Calculated properties

* ScPt2Zn in I4/mmm, under uniaxial strain of -0.75% in the [100] direction: GGA-PBEsol density of states within about 0.2 eV of the Fermi level 0.288 states/eV per atom, mean Fermi velocity 7.443 10⁵ m/s, energy relative to the unstrained cell 0.393 meV/atom, uniaxial stress, positive in tension -1.000 GPa